First-principles data

At the DFT (PBEsol) level, the (110) surface of tetragonal AgInSe2 (6.6 Å slab) shows an ionization potential (IP) of 5.64 eV.

At the DFT (PBEsol) level, the (100) surface of KLaO6Ti2 (space group I-42m) (5.5 Å slab) shows an ionization potential (IP) of 5.13 eV.

At the DFT (PBE) level, the (111) surface of fluorite CdF2 (space group Fm-3m) (19.0 Å slab) shows an ionization potential (IP) of 8.26 eV. As measured, CdF2 (Fm-3m) has an ionisation energy of 11.7 eV (photoemission threshold, UPS).

According to HSE06@PBE, the (001) surface of O2Te (space group P43212) (7.4 Å slab) has an ionization potential (IP) of 6.96 eV.